Formula, Symmetry, Method, Result
sulvanite TaCu3Te4, -, HSE06, calculated Eg (direct) 2.32 eV; volumetric mass density 6.69 g cm⁻³; ΔE vs. competing phases -100 meV atom⁻¹
Cs3AlO3, P21/c, r2SCAN0, calculated Eg (direct) 4.86 eV; volumetric mass density 4.82 g cm⁻³; ΔE vs. competing phases -10 meV atom⁻¹
Tl2CdGeTe4, I-42m, HSE06, calculated Eg (direct) 0.98 eV
alabandite (MnS), -, HSE06, calculated Eg (direct) 3.46 eV
ZrCl2, "P6_3/mmc, hexagonal", HSE06+D3, calculated Eg (direct) 2.11 eV; bandgap calculated with spin–orbit coupling (SOC) 1.31 eV; volumetric mass density 4.40 g cm⁻³; ΔE vs. competing phases -110 meV atom⁻¹
MnMg3Te4, "Pmm2, orthorhombic", HSE06, calculated Eg (direct) 3.25 eV
Ag3PTe2S2, "Pmn2_1, orthorhombic", HSE06, calculated Eg (direct) 0.73 eV
PdTeBr2, P-1, HSE06, calculated Eg (direct) 1.57 eV